First-principles data

When AlI3 on Al-terminated Al3Ta(110) with 15.1 F atoms per nm² preadsorbed (slab area 1.4 × 10⁻¹⁴ cm² per cell) is calculated with r²SCAN+rVV10//rev-vdW-DF2 (remark: the same calculation in rev-vdW-DF2 missed its lab check on clean surfaces; the surface itself rearranges; the layer rearranges into a lower form than its reference; it may split as it lands; the layer has a lower arrangement that the search missed; the search may have missed a lower arrangement of the layer; may include a further rebuilding of the surface; it binds differently on the clean surface), the change in adsorption energy from the clean surface (positive if weaker) is 1.97 eV.
We ran r²SCAN on In on Hf's site near the interface of amorphous HfO2 on amorphous InGa3Zn2O8 (1.5 Å into the amorphous HfO2 from interface 1, at a site bonded to 5 O, Fermi level at the VBM of amorphous InGa3Zn2O8, against tetragonal In and hcp Hf) (remark: one site in one model; not checked against measurements) and found that its formation energy (charge -1) is 7.86 eV.